Relaxed structures from a DFT study of F2 adsorbed on bare rutile SnO2(110)

They can include metastable forms and reference structures, such as a clean host or a free molecule. Learned potentials proposed many of the starting structures, and made any amorphous part.

A slab (F2O96Sn48), relaxed in r2SCAN+rVV10 with the first 72 atoms held:
146
Lattice="11.7086 0 0 4.0184 10.9974 0 0 0 30" pbc="T T F"
O 7.163 0.916 5
O 9.784 2.749 5
O 12.405 4.582 5
O 3.318 6.415 5
O 5.939 8.248 5
O 8.56 10.081 5
Sn 5.852 0 6.164
Sn 8.473 1.833 6.164
Sn 11.095 3.666 6.164
Sn 13.716 5.498 6.164
Sn 4.628 7.331 6.164
Sn 7.25 9.164 6.164
O 9.682 0.104 6.285
O 4.644 1.728 6.286
O 12.303 1.937 6.285
O 7.265 3.561 6.286
O 3.216 3.77 6.285
O 9.886 5.394 6.286
O 5.837 5.603 6.285
O 12.507 7.226 6.286
O 8.458 7.436 6.285
O 3.42 9.059 6.286
O 11.079 9.269 6.285
O 6.041 10.892 6.286
Sn 11.706 0 6.57
Sn 2.619 1.833 6.57
Sn 5.24 3.666 6.57
Sn 7.861 5.498 6.57
Sn 10.482 7.331 6.57
Sn 13.104 9.164 6.57
O 7.163 0.916 7.616
O 9.784 2.749 7.616
O 12.405 4.582 7.616
O 3.318 6.415 7.616
O 5.939 8.248 7.616
O 8.56 10.08 7.616
O 11.706 0 8.556
O 2.619 1.833 8.556
O 5.24 3.666 8.556
O 7.861 5.499 8.556
O 10.482 7.332 8.556
O 13.103 9.165 8.556
Sn 7.163 0.916 9.634
Sn 9.784 2.749 9.634
Sn 12.405 4.582 9.634
Sn 3.317 6.415 9.634
Sn 5.939 8.248 9.634
Sn 8.56 10.081 9.634
O 9.226 0.756 9.745
O 5.099 1.077 9.744
O 11.848 2.589 9.745
O 7.72 2.91 9.744
O 2.76 4.421 9.745
O 10.341 4.743 9.744
O 5.381 6.254 9.745
O 12.962 6.576 9.744
O 8.002 8.087 9.745
O 3.875 8.409 9.744
O 10.623 9.92 9.745
O 6.496 10.242 9.744
Sn 1.308 0.916 9.898
Sn 3.929 2.749 9.898
Sn 6.551 4.582 9.898
Sn 9.172 6.415 9.898
Sn 11.793 8.248 9.898
Sn 14.414 10.081 9.898
O 11.706 0 11.166
O 2.619 1.833 11.166
O 5.24 3.666 11.166
O 7.861 5.498 11.166
O 10.482 7.331 11.166
O 13.104 9.164 11.166
O 7.183 0.939 11.726
O 9.779 2.756 11.747
O 12.376 4.571 11.726
O 3.33 6.4 11.715
O 5.95 8.232 11.719
O 8.569 10.064 11.715
Sn 5.862 0.003 12.969
Sn 13.709 5.49 12.969
Sn 4.627 7.328 12.986
Sn 7.253 9.164 12.987
O 4.679 1.666 13.109
Sn 8.493 1.841 13.054
Sn 11.08 3.65 13.054
O 3.171 3.82 13.127
O 12.553 7.172 13.109
O 3.463 8.997 13.122
O 11.048 9.327 13.127
O 6.085 10.83 13.121
O 9.648 0.152 13.156
O 12.27 1.985 13.156
O 7.301 3.518 13.18
Sn 5.231 3.654 13.219
O 9.913 5.345 13.18
O 5.805 5.656 13.172
Sn 10.496 7.336 13.219
O 8.419 7.484 13.172
Sn 2.62 1.825 13.251
Sn 7.862 5.497 13.251
Sn 13.111 9.16 13.251
Sn 4.02 10.992 13.251
O 7.128 0.918 14.322
O 12.415 4.615 14.322
O 3.318 6.409 14.324
O 5.938 8.249 14.326
O 8.566 10.078 14.324
O 9.78 2.754 14.42
O 5.181 3.638 15.227
O 10.529 7.378 15.227
O 2.66 1.786 15.267
O 7.848 5.517 15.33
O 13.133 9.109 15.267
O 4.058 10.937 15.262
Sn 7.158 0.916 16.307
Sn 12.406 4.586 16.307
Sn 3.325 6.402 16.31
Sn 5.932 8.258 16.305
Sn 8.569 10.069 16.31
O 9.151 0.749 16.448
O 11.88 2.657 16.449
Sn 9.81 2.712 16.516
O 7.717 2.867 16.53
O 10.382 4.731 16.53
O 5.138 1.011 16.617
O 2.733 4.472 16.588
Sn 6.481 4.503 16.578
O 5.38 6.292 16.576
Sn 9.269 6.454 16.578
O 13.011 6.517 16.617
O 7.968 8.101 16.576
O 3.921 8.327 16.626
O 10.586 9.963 16.589
O 6.557 10.17 16.626
Sn 1.303 0.923 16.71
Sn 3.904 2.721 16.733
Sn 11.828 8.262 16.733
Sn 14.41 10.088 16.709
O 2.611 1.812 17.9
O 5.234 3.683 17.856
O 7.76 5.643 17.917
O 10.468 7.343 17.856
O 13.126 9.165 17.9
O 4.02 10.991 17.864
F 9.854 2.648 18.431
F 8.344 4.809 18.918

A slab (F2O96Sn48), relaxed in r2SCAN+rVV10 with the first 72 atoms held:
146
Lattice="11.7086 0 0 4.0184 10.9974 0 0 0 30" pbc="T T F"
O 7.163 0.916 5
O 9.784 2.749 5
O 12.405 4.582 5
O 3.318 6.415 5
O 5.939 8.248 5
O 8.56 10.081 5
Sn 5.852 0 6.164
Sn 8.473 1.833 6.164
Sn 11.095 3.666 6.164
Sn 13.716 5.498 6.164
Sn 4.628 7.331 6.164
Sn 7.25 9.164 6.164
O 9.682 0.104 6.285
O 4.644 1.728 6.286
O 12.303 1.937 6.285
O 7.265 3.561 6.286
O 3.216 3.77 6.285
O 9.886 5.394 6.286
O 5.837 5.603 6.285
O 12.507 7.226 6.286
O 8.458 7.436 6.285
O 3.42 9.059 6.286
O 11.079 9.269 6.285
O 6.041 10.892 6.286
Sn 11.706 0 6.57
Sn 2.619 1.833 6.57
Sn 5.24 3.666 6.57
Sn 7.861 5.498 6.57
Sn 10.482 7.331 6.57
Sn 13.104 9.164 6.57
O 7.163 0.916 7.616
O 9.784 2.749 7.616
O 12.405 4.582 7.616
O 3.318 6.415 7.616
O 5.939 8.248 7.616
O 8.56 10.08 7.616
O 11.706 0 8.556
O 2.619 1.833 8.556
O 5.24 3.666 8.556
O 7.861 5.499 8.556
O 10.482 7.332 8.556
O 13.103 9.165 8.556
Sn 7.163 0.916 9.634
Sn 9.784 2.749 9.634
Sn 12.405 4.582 9.634
Sn 3.317 6.415 9.634
Sn 5.939 8.248 9.634
Sn 8.56 10.081 9.634
O 9.226 0.756 9.745
O 5.099 1.077 9.744
O 11.848 2.589 9.745
O 7.72 2.91 9.744
O 2.76 4.421 9.745
O 10.341 4.743 9.744
O 5.381 6.254 9.745
O 12.962 6.576 9.744
O 8.002 8.087 9.745
O 3.875 8.409 9.744
O 10.623 9.92 9.745
O 6.496 10.242 9.744
Sn 1.308 0.916 9.898
Sn 3.929 2.749 9.898
Sn 6.551 4.582 9.898
Sn 9.172 6.415 9.898
Sn 11.793 8.248 9.898
Sn 14.414 10.081 9.898
O 11.706 0 11.166
O 2.619 1.833 11.166
O 5.24 3.666 11.166
O 7.861 5.498 11.166
O 10.482 7.331 11.166
O 13.104 9.164 11.166
O 7.174 0.9 11.719
O 9.793 2.733 11.715
O 12.425 4.606 11.726
O 3.312 6.423 11.747
O 5.909 8.237 11.726
O 8.572 10.066 11.715
Sn 8.476 1.833 12.986
Sn 11.104 3.67 12.968
Sn 7.242 9.157 12.968
Sn 9.869 10.995 12.986
O 4.686 1.666 13.122
O 12.271 1.996 13.126
O 7.309 3.499 13.122
O 9.921 5.332 13.109
Sn 2.026 5.507 13.054
Sn 4.613 7.316 13.054
O 8.413 7.486 13.126
O 6.086 10.838 13.109
Sn 0.011 0.005 13.219
O 9.643 0.153 13.171
O 3.181 3.818 13.156
O 5.803 5.652 13.156
O 12.543 7.185 13.181
Sn 10.472 7.321 13.219
O 3.446 9.012 13.181
O 11.047 9.322 13.171
Sn 2.625 1.829 13.251
Sn 5.243 3.661 13.251
Sn 7.862 5.491 13.251
Sn 13.104 9.163 13.251
O 7.161 0.918 14.325
O 9.789 2.747 14.324
O 12.37 4.584 14.322
O 5.949 8.281 14.322
O 8.56 10.075 14.324
O 3.314 6.42 14.42
O 0.043 0.048 15.227
O 10.421 7.305 15.227
O 2.648 1.78 15.266
O 5.28 3.608 15.261
O 7.901 5.453 15.266
O 13.089 9.184 15.332
Sn 7.156 0.926 16.305
Sn 9.792 2.739 16.309
Sn 12.4 4.583 16.307
Sn 5.939 8.253 16.307
Sn 8.566 10.069 16.309
O 2.684 4.417 16.453
O 5.412 6.324 16.453
Sn 3.342 6.38 16.516
O 12.957 6.534 16.526
O 3.915 8.399 16.526
O 9.191 0.771 16.574
O 5.145 0.996 16.625
O 11.809 2.632 16.589
O 7.78 2.839 16.625
O 10.379 4.679 16.616
O 7.974 8.139 16.589
Sn 11.722 8.17 16.579
O 10.621 9.958 16.574
Sn 14.511 10.12 16.579
O 6.543 10.184 16.616
Sn 1.342 0.932 16.733
Sn 3.925 2.757 16.709
Sn 6.545 4.589 16.709
Sn 9.145 6.388 16.733
O 11.691 0.014 17.857
O 2.64 1.834 17.9
O 5.242 3.663 17.864
O 7.852 5.479 17.9
O 10.474 7.35 17.856
O 12.999 9.314 17.916
F 3.376 6.33 18.432
F 13.569 8.498 18.938

A slab (F2O96Sn48), relaxed in r2SCAN+rVV10 with the first 72 atoms held:
146
Lattice="11.7086 0 0 4.0184 10.9974 0 0 0 30" pbc="T T F"
O 7.163 0.916 5
O 9.784 2.749 5
O 12.405 4.582 5
O 3.318 6.415 5
O 5.939 8.248 5
O 8.56 10.081 5
Sn 5.852 0 6.164
Sn 8.473 1.833 6.164
Sn 11.095 3.666 6.164
Sn 13.716 5.498 6.164
Sn 4.628 7.331 6.164
Sn 7.25 9.164 6.164
O 9.682 0.104 6.285
O 4.644 1.728 6.286
O 12.303 1.937 6.285
O 7.265 3.561 6.286
O 3.216 3.77 6.285
O 9.886 5.394 6.286
O 5.837 5.603 6.285
O 12.507 7.226 6.286
O 8.458 7.436 6.285
O 3.42 9.059 6.286
O 11.079 9.269 6.285
O 6.041 10.892 6.286
Sn 11.706 0 6.57
Sn 2.619 1.833 6.57
Sn 5.24 3.666 6.57
Sn 7.861 5.498 6.57
Sn 10.482 7.331 6.57
Sn 13.104 9.164 6.57
O 7.163 0.916 7.616
O 9.784 2.749 7.616
O 12.405 4.582 7.616
O 3.318 6.415 7.616
O 5.939 8.248 7.616
O 8.56 10.08 7.616
O 11.706 0 8.556
O 2.619 1.833 8.556
O 5.24 3.666 8.556
O 7.861 5.499 8.556
O 10.482 7.332 8.556
O 13.103 9.165 8.556
Sn 7.163 0.916 9.634
Sn 9.784 2.749 9.634
Sn 12.405 4.582 9.634
Sn 3.317 6.415 9.634
Sn 5.939 8.248 9.634
Sn 8.56 10.081 9.634
O 9.226 0.756 9.745
O 5.099 1.077 9.744
O 11.848 2.589 9.745
O 7.72 2.91 9.744
O 2.76 4.421 9.745
O 10.341 4.743 9.744
O 5.381 6.254 9.745
O 12.962 6.576 9.744
O 8.002 8.087 9.745
O 3.875 8.409 9.744
O 10.623 9.92 9.745
O 6.496 10.242 9.744
Sn 1.308 0.916 9.898
Sn 3.929 2.749 9.898
Sn 6.551 4.582 9.898
Sn 9.172 6.415 9.898
Sn 11.793 8.248 9.898
Sn 14.414 10.081 9.898
O 11.706 0 11.166
O 2.619 1.833 11.166
O 5.24 3.666 11.166
O 7.861 5.498 11.166
O 10.482 7.331 11.166
O 13.104 9.164 11.166
O 7.134 0.904 11.726
O 9.797 2.733 11.715
O 12.417 4.565 11.719
O 3.327 6.397 11.715
O 5.96 8.271 11.726
O 8.556 10.087 11.747
Sn 8.467 1.823 12.968
Sn 11.095 3.661 12.986
Sn 2.011 5.497 12.986
Sn 4.639 7.333 12.968
O 9.639 0.152 13.126
O 7.312 3.504 13.109
O 9.93 5.329 13.122
O 5.806 5.66 13.127
O 12.552 7.163 13.121
O 3.456 8.996 13.109
Sn 7.27 9.171 13.054
Sn 9.857 10.98 13.054
O 4.672 1.678 13.181
O 12.272 1.988 13.171
Sn 5.255 3.669 13.219
O 3.178 3.817 13.171
O 8.425 7.482 13.156
O 11.047 9.315 13.156
O 6.078 10.849 13.18
Sn 15.716 10.984 13.219
Sn 2.621 1.829 13.251
Sn 7.869 5.493 13.251
Sn 10.487 7.325 13.251
Sn 13.106 9.155 13.251
O 7.175 0.946 14.322
O 9.786 2.741 14.324
O 12.406 4.581 14.325
O 3.325 6.41 14.324
O 5.906 8.246 14.322
O 8.558 10.084 14.42
O 5.288 3.711 15.226
O 15.666 10.968 15.227
O 2.607 1.85 15.33
O 7.892 5.442 15.266
O 10.525 7.27 15.261
O 13.146 9.116 15.266
Sn 7.166 0.917 16.307
Sn 9.794 2.733 16.309
Sn 12.401 4.588 16.305
Sn 3.33 6.4 16.309
Sn 5.937 8.245 16.307
O 5.143 1.062 16.526
O 7.93 8.077 16.452
Sn 8.588 10.04 16.516
O 10.658 9.985 16.452
O 6.495 10.195 16.526
Sn 1.241 0.834 16.578
O 9.202 0.802 16.59
O 11.849 2.622 16.576
Sn 4.03 2.784 16.578
O 7.771 2.848 16.615
O 2.728 4.432 16.576
O 10.39 4.657 16.625
O 5.346 6.294 16.59
O 13.026 6.5 16.625
O 3.916 8.34 16.615
Sn 6.588 4.593 16.733
Sn 9.17 6.418 16.709
Sn 11.79 8.251 16.709
Sn 14.391 10.049 16.733
O 11.703 0.013 17.856
O 2.52 1.974 17.916
O 5.229 3.673 17.856
O 7.887 5.494 17.9
O 10.489 7.322 17.864
O 13.099 9.139 17.9
F 8.626 9.986 18.431
F 3.098 1.147 18.924

A slab (F2O96Sn48), relaxed in r2SCAN+rVV10 with the first 72 atoms held:
146
Lattice="11.7086 0 0 4.0184 10.9974 0 0 0 30" pbc="T T F"
O 7.163 0.916 5
O 9.784 2.749 5
O 12.405 4.582 5
O 3.318 6.415 5
O 5.939 8.248 5
O 8.56 10.081 5
Sn 5.852 0 6.164
Sn 8.473 1.833 6.164
Sn 11.095 3.666 6.164
Sn 13.716 5.498 6.164
Sn 4.628 7.331 6.164
Sn 7.25 9.164 6.164
O 9.682 0.104 6.285
O 4.644 1.728 6.286
O 12.303 1.937 6.285
O 7.265 3.561 6.286
O 3.216 3.77 6.285
O 9.886 5.394 6.286
O 5.837 5.603 6.285
O 12.507 7.226 6.286
O 8.458 7.436 6.285
O 3.42 9.059 6.286
O 11.079 9.269 6.285
O 6.041 10.892 6.286
Sn 11.706 0 6.57
Sn 2.619 1.833 6.57
Sn 5.24 3.666 6.57
Sn 7.861 5.498 6.57
Sn 10.482 7.331 6.57
Sn 13.104 9.164 6.57
O 7.163 0.916 7.616
O 9.784 2.749 7.616
O 12.405 4.582 7.616
O 3.318 6.415 7.616
O 5.939 8.248 7.616
O 8.56 10.08 7.616
O 11.706 0 8.556
O 2.619 1.833 8.556
O 5.24 3.666 8.556
O 7.861 5.499 8.556
O 10.482 7.332 8.556
O 13.103 9.165 8.556
Sn 7.163 0.916 9.634
Sn 9.784 2.749 9.634
Sn 12.405 4.582 9.634
Sn 3.317 6.415 9.634
Sn 5.939 8.248 9.634
Sn 8.56 10.081 9.634
O 9.226 0.756 9.745
O 5.099 1.077 9.744
O 11.848 2.589 9.745
O 7.72 2.91 9.744
O 2.76 4.421 9.745
O 10.341 4.743 9.744
O 5.381 6.254 9.745
O 12.962 6.576 9.744
O 8.002 8.087 9.745
O 3.875 8.409 9.744
O 10.623 9.92 9.745
O 6.496 10.242 9.744
Sn 1.308 0.916 9.898
Sn 3.929 2.749 9.898
Sn 6.551 4.582 9.898
Sn 9.172 6.415 9.898
Sn 11.793 8.248 9.898
Sn 14.414 10.081 9.898
O 11.706 0 11.166
O 2.619 1.833 11.166
O 5.24 3.666 11.166
O 7.861 5.498 11.166
O 10.482 7.331 11.166
O 13.104 9.164 11.166
O 7.157 0.924 11.747
O 9.754 2.739 11.726
O 12.417 4.568 11.715
O 3.328 6.4 11.719
O 5.948 8.232 11.715
O 8.58 10.105 11.726
Sn 11.087 3.658 12.968
Sn 13.714 5.496 12.986
Sn 4.631 7.332 12.986
Sn 7.259 9.169 12.968
Sn 5.871 0.009 13.054
Sn 8.458 1.817 13.054
O 12.258 1.987 13.125
O 9.931 5.34 13.11
O 12.55 7.164 13.122
O 8.426 7.495 13.125
O 3.463 8.998 13.122
O 6.076 10.831 13.109
O 9.648 0.153 13.155
O 4.679 1.686 13.181
Sn 2.609 1.822 13.219
O 7.292 3.513 13.181
O 3.183 3.824 13.171
Sn 7.874 5.504 13.219
O 5.798 5.652 13.171
O 11.045 9.317 13.155
Sn 5.241 3.665 13.251
Sn 10.489 7.328 13.25
Sn 13.107 9.16 13.251
Sn 4.017 10.99 13.251
O 9.794 2.782 14.322
O 12.405 4.576 14.324
O 3.316 6.417 14.325
O 5.944 8.245 14.324
O 8.525 10.082 14.322
O 7.159 0.922 14.42
O 2.557 1.807 15.227
O 7.906 5.547 15.226
O 5.225 3.687 15.331
O 10.511 7.279 15.266
O 13.144 9.106 15.261
O 4.056 10.953 15.266
Sn 9.785 2.754 16.307
Sn 12.412 4.57 16.309
Sn 3.31 6.425 16.305
Sn 5.947 8.237 16.309
Sn 8.555 10.082 16.307
O 9.257 0.825 16.452
Sn 7.188 0.88 16.516
O 5.094 1.035 16.527
O 7.761 2.899 16.527
O 10.547 9.915 16.452
O 11.82 2.64 16.59
Sn 3.859 2.671 16.578
O 2.758 4.46 16.576
Sn 6.648 4.622 16.578
O 10.389 4.685 16.615
O 5.346 6.27 16.576
O 13.008 6.495 16.624
O 7.964 8.131 16.59
O 3.935 8.338 16.625
O 6.534 10.177 16.615
Sn 1.282 0.889 16.733
Sn 9.206 6.431 16.733
Sn 11.788 8.256 16.709
Sn 14.408 10.088 16.709
O 2.612 1.85 17.856
O 5.138 3.812 17.915
O 7.847 5.511 17.856
O 10.504 7.332 17.9
O 13.107 9.16 17.863
O 15.716 10.977 17.9
F 7.226 0.825 18.431
F 5.708 2.996 18.936

A slab (F2O96Sn48), relaxed in r2SCAN+rVV10 with the first 72 atoms held:
146
Lattice="11.7086 0 0 4.0184 10.9974 0 0 0 30" pbc="T T F"
O 7.163 0.916 5
O 9.784 2.749 5
O 12.405 4.582 5
O 3.318 6.415 5
O 5.939 8.248 5
O 8.56 10.081 5
Sn 5.852 0 6.164
Sn 8.473 1.833 6.164
Sn 11.095 3.666 6.164
Sn 13.716 5.498 6.164
Sn 4.628 7.331 6.164
Sn 7.25 9.164 6.164
O 9.682 0.104 6.285
O 4.644 1.728 6.286
O 12.303 1.937 6.285
O 7.265 3.561 6.286
O 3.216 3.77 6.285
O 9.886 5.394 6.286
O 5.837 5.603 6.285
O 12.507 7.226 6.286
O 8.458 7.436 6.285
O 3.42 9.059 6.286
O 11.079 9.269 6.285
O 6.041 10.892 6.286
Sn 11.706 0 6.57
Sn 2.619 1.833 6.57
Sn 5.24 3.666 6.57
Sn 7.861 5.498 6.57
Sn 10.482 7.331 6.57
Sn 13.104 9.164 6.57
O 7.163 0.916 7.616
O 9.784 2.749 7.616
O 12.405 4.582 7.616
O 3.318 6.415 7.616
O 5.939 8.248 7.616
O 8.56 10.08 7.616
O 11.706 0 8.556
O 2.619 1.833 8.556
O 5.24 3.666 8.556
O 7.861 5.499 8.556
O 10.482 7.332 8.556
O 13.103 9.165 8.556
Sn 7.163 0.916 9.634
Sn 9.784 2.749 9.634
Sn 12.405 4.582 9.634
Sn 3.317 6.415 9.634
Sn 5.939 8.248 9.634
Sn 8.56 10.081 9.634
O 9.226 0.756 9.745
O 5.099 1.077 9.744
O 11.848 2.589 9.745
O 7.72 2.91 9.744
O 2.76 4.421 9.745
O 10.341 4.743 9.744
O 5.381 6.254 9.745
O 12.962 6.576 9.744
O 8.002 8.087 9.745
O 3.875 8.409 9.744
O 10.623 9.92 9.745
O 6.496 10.242 9.744
Sn 1.308 0.916 9.898
Sn 3.929 2.749 9.898
Sn 6.551 4.582 9.898
Sn 9.172 6.415 9.898
Sn 11.793 8.248 9.898
Sn 14.414 10.081 9.898
O 11.706 0 11.166
O 2.619 1.833 11.166
O 5.24 3.666 11.166
O 7.861 5.498 11.166
O 10.482 7.331 11.166
O 13.104 9.164 11.166
O 7.192 0.927 11.726
O 9.789 2.742 11.747
O 12.385 4.559 11.726
O 3.308 6.432 11.715
O 5.928 8.264 11.719
O 8.547 10.095 11.715
Sn 5.859 0.008 12.968
Sn 13.705 5.495 12.968
Sn 4.625 7.332 12.986
Sn 7.25 9.168 12.986
O 4.688 1.679 13.125
Sn 8.487 1.849 13.054
Sn 11.075 3.658 13.054
O 3.18 3.832 13.109
O 5.792 5.665 13.122
O 12.538 7.168 13.125
O 8.414 7.499 13.122
O 11.033 9.324 13.109
O 9.654 0.153 13.181
Sn 2.628 1.844 13.219
O 12.267 1.98 13.181
O 7.298 3.513 13.156
O 9.919 5.346 13.155
O 3.458 9.012 13.171
Sn 13.09 9.159 13.219
O 6.072 10.84 13.17
Sn 11.705 0.002 13.251
Sn 5.239 3.673 13.25
Sn 7.857 5.504 13.251
Sn 10.476 7.335 13.251
O 7.151 0.885 14.321
O 12.438 4.582 14.322
O 3.312 6.418 14.324
O 5.939 8.247 14.325
O 8.559 10.087 14.324
O 9.787 2.744 14.419
O 2.68 1.858 15.226
O 13.058 9.116 15.227
O 5.2 3.711 15.266
O 7.82 5.557 15.261
O 10.454 7.384 15.266
O 4.03 10.977 15.331
Sn 7.161 0.912 16.307
Sn 12.409 4.582 16.307
Sn 3.308 6.427 16.309
Sn 5.945 8.239 16.305
Sn 8.552 10.094 16.309
O 9.185 0.766 16.524
O 11.852 2.631 16.524
O 7.689 2.841 16.453
Sn 9.758 2.785 16.515
O 10.416 4.748 16.453
Sn 1.379 0.995 16.578
O 5.126 1.026 16.59
O 2.722 4.487 16.614
O 5.321 6.326 16.624
O 13 6.533 16.59
O 7.956 8.169 16.624
O 3.909 8.394 16.575
O 10.575 9.978 16.614
Sn 14.316 10.042 16.578
O 6.498 10.204 16.575
Sn 3.955 2.777 16.733
Sn 6.556 4.576 16.709
Sn 9.176 6.408 16.709
Sn 11.758 8.233 16.733
O 2.625 1.817 17.856
O 5.247 3.687 17.899
O 7.858 5.503 17.863
O 10.459 7.332 17.9
O 13.116 9.153 17.856
O 4.118 10.851 17.914
F 9.726 2.832 18.43
F 11.238 0.669 18.936

A slab (F2O96Sn48), relaxed in r2SCAN+rVV10 with the first 72 atoms held:
146
Lattice="11.7086 0 0 4.0184 10.9974 0 0 0 30" pbc="T T F"
O 7.163 0.916 5
O 9.784 2.749 5
O 12.405 4.582 5
O 3.318 6.415 5
O 5.939 8.248 5
O 8.56 10.081 5
Sn 5.852 0 6.164
Sn 8.473 1.833 6.164
Sn 11.095 3.666 6.164
Sn 13.716 5.498 6.164
Sn 4.628 7.331 6.164
Sn 7.25 9.164 6.164
O 9.682 0.104 6.285
O 4.644 1.728 6.286
O 12.303 1.937 6.285
O 7.265 3.561 6.286
O 3.216 3.77 6.285
O 9.886 5.394 6.286
O 5.837 5.603 6.285
O 12.507 7.226 6.286
O 8.458 7.436 6.285
O 3.42 9.059 6.286
O 11.079 9.269 6.285
O 6.041 10.892 6.286
Sn 11.706 0 6.57
Sn 2.619 1.833 6.57
Sn 5.24 3.666 6.57
Sn 7.861 5.498 6.57
Sn 10.482 7.331 6.57
Sn 13.104 9.164 6.57
O 7.163 0.916 7.616
O 9.784 2.749 7.616
O 12.405 4.582 7.616
O 3.318 6.415 7.616
O 5.939 8.248 7.616
O 8.56 10.08 7.616
O 11.706 0 8.556
O 2.619 1.833 8.556
O 5.24 3.666 8.556
O 7.861 5.499 8.556
O 10.482 7.332 8.556
O 13.103 9.165 8.556
Sn 7.163 0.916 9.634
Sn 9.784 2.749 9.634
Sn 12.405 4.582 9.634
Sn 3.317 6.415 9.634
Sn 5.939 8.248 9.634
Sn 8.56 10.081 9.634
O 9.226 0.756 9.745
O 5.099 1.077 9.744
O 11.848 2.589 9.745
O 7.72 2.91 9.744
O 2.76 4.421 9.745
O 10.341 4.743 9.744
O 5.381 6.254 9.745
O 12.962 6.576 9.744
O 8.002 8.087 9.745
O 3.875 8.409 9.744
O 10.623 9.92 9.745
O 6.496 10.242 9.744
Sn 1.308 0.916 9.898
Sn 3.929 2.749 9.898
Sn 6.551 4.582 9.898
Sn 9.172 6.415 9.898
Sn 11.793 8.248 9.898
Sn 14.414 10.081 9.898
O 11.706 0 11.166
O 2.619 1.833 11.166
O 5.24 3.666 11.166
O 7.861 5.498 11.166
O 10.482 7.331 11.166
O 13.104 9.164 11.166
O 7.144 0.891 11.726
O 9.776 2.764 11.715
O 12.395 4.596 11.719
O 3.306 6.428 11.715
O 5.969 8.257 11.726
O 8.566 10.072 11.747
Sn 8.465 1.827 12.968
Sn 11.092 3.664 12.986
Sn 2.009 5.5 12.986
Sn 4.636 7.338 12.968
O 9.647 0.164 13.111
O 12.26 1.998 13.123
O 7.297 3.5 13.124
O 3.174 3.831 13.123
O 5.792 5.656 13.111
O 3.465 9.008 13.124
Sn 7.265 9.178 13.054
Sn 9.852 10.987 13.054
O 4.678 1.679 13.154
O 9.926 5.344 13.169
Sn 7.849 5.491 13.219
O 12.54 7.172 13.169
O 8.432 7.483 13.182
Sn 13.115 9.173 13.219
O 11.044 9.309 13.182
O 6.075 10.843 13.154
Sn 11.707 0.005 13.25
Sn 2.617 1.836 13.251
Sn 5.235 3.667 13.25
Sn 10.483 7.331 13.251
O 7.197 0.915 14.322
O 9.779 2.751 14.324
O 12.407 4.58 14.325
O 3.318 6.42 14.324
O 5.928 8.215 14.322
O 8.564 10.075 14.419
O 7.819 5.444 15.226
O 13.169 9.185 15.226
O 11.67 0.04 15.266
O 2.581 1.886 15.262
O 5.215 3.713 15.266
O 10.5 7.307 15.33
Sn 7.169 0.913 16.307
Sn 9.777 2.757 16.309
Sn 12.414 4.569 16.305
Sn 3.312 6.424 16.309
Sn 5.94 8.24 16.307
O 5.177 1.078 16.456
O 7.964 8.093 16.522
O 10.631 9.958 16.522
Sn 8.538 10.112 16.516
O 6.468 10.168 16.456
O 9.191 0.817 16.612
O 11.79 2.656 16.623
O 7.761 2.863 16.592
O 2.717 4.499 16.622
O 10.378 4.724 16.578
O 5.336 6.309 16.612
Sn 9.077 6.372 16.578
O 12.967 6.534 16.578
Sn 11.866 8.322 16.578
O 3.905 8.354 16.593
Sn 1.317 0.906 16.71
Sn 3.937 2.738 16.709
Sn 6.518 4.564 16.733
Sn 14.443 10.105 16.733
O 0.007 0.019 17.9
O 2.616 1.836 17.864
O 5.219 3.664 17.9
O 7.876 5.485 17.856
O 10.585 7.184 17.913
O 13.111 9.146 17.856
F 8.501 10.165 18.43
F 10.012 8.003 18.931
